Simulation summary

Calculations on the reaction O-H* + TaCl5 → O-TaCl4* + HCl at a full inhibitor layer of (dimethylamino)trimethylsilane (bound by SiMe3(NMe2) + H* → SiC3H9* + C2H7N; 0.7 per nm²) on methylated amorphous SiO<sub>2</sub> with 2.8 Si-CH<sub>3</sub>/nm² and 1.4 OH/nm² (model of SiOCH) (in-plane cell area 1.45 nm², pressure of the gas 10 Pa) with transition-state theory on ωB97M-V//r2SCAN+rVV10 (remark: not checked against measurements; one patch of a glass that a learned potential made; the slab may have a lower form; with estimated vibrations) yield a lg(r<sub>net</sub> / s⁻¹) per site, competing pathways excluded, T = 250 °C of -14.5, a lg(r<sub>net</sub> / s⁻¹) per site, competing pathways excluded, T = 400 °C of -11.4 and a lg(r<sub>net</sub> / s⁻¹) per site, competing pathways excluded, T = 550 °C of -9.5.

With transition-state theory on HSE06-D3(BJ)//r2SCAN+rVV10, we obtain for the reaction N-H* + Hf(OtBu)4 → N-Hf(OtBu)3* + tBuOH (Hf(OtBu)4 = tetrakis(tert-butoxo)hafnium) at a full inhibitor layer of acetylacetone (enol) (bound by Hacac + NH2* → C5H7O2* + NH3; 3.4 per nm²) on non-crystalline Si<sub>3</sub>N<sub>4</sub> with 4.3 surface NH<sub>2</sub> and 4.3 surface NH per square nanometer (in-plane cell area 1.16 nm², pressure of the gas 10 Pa) (remark: not checked against measurements; crowded by its periodic images; from a constrained structure, not a true saddle; its edge-sharing tetrahedra may be unusually reactive; one patch of a glass that a learned potential made; other bonds change too; the final products' energy is unknown; the slab has a lower form; with estimated vibrations) a lg(r<sub>net</sub> / s⁻¹) per site, competing pathways excluded, T = 150 °C of -96.7, a lg(r<sub>net</sub> / s⁻¹) per site, competing pathways excluded, T = 250 °C of -79.6 and a lg(r<sub>net</sub> / s⁻¹) per site, competing pathways excluded, T = 350 °C of -67.9.

With transition-state theory on rev-vdW-DF2//r2SCAN+rVV10, we obtain for the reaction O-H* + HfCp2Cl2 → O-Hf(C5H5)2Cl* + HCl (HfCp2Cl2 = dichlorobis(cyclopentadienyl)hafnium) at a full inhibitor layer of aniline (bound by aniline + OH* → C6H6N* + H2O; 4.2 per nm²) on a-HfO<sub>2</sub> (6.7 OH/nm²) (in-plane cell area 1.19 nm², pressure of the gas 10 Pa) (remark: not checked against measurements; from a constrained structure, not a true saddle; one patch of a glass that a learned potential made; the final products' energy is unknown; with estimated vibrations) a lg(r<sub>net</sub> / s⁻¹) per site, competing pathways excluded, T = 150 °C of -49.2, a lg(r<sub>net</sub> / s⁻¹) per site, competing pathways excluded, T = 250 °C of -39.9 and a lg(r<sub>net</sub> / s⁻¹) per site, competing pathways excluded, T = 350 °C of -33.5.